r2SCAN meta-GGA run on Y2SiO5 (P21/c, No. 14) finished: volumetric mass density = 4.75 g/cm³, E_compound − E_competing phases = 12 meV per atom, cohesive energy Ec = 7.03 eV/atom [experimental value: Y2SiO5 (C2/c): density = 4.54 g/cm³]
r2SCAN meta-GGA run on Hf12Ra5N18 (P-31m, No. 162) finished: volumetric mass density = 11.19 g/cm³, E_compound − E_competing phases = 82 meV per atom, cohesive energy Ec = 6.42 eV/atom, electronic density of states at the Fermi level N(EF) = 0.12 per eV per atom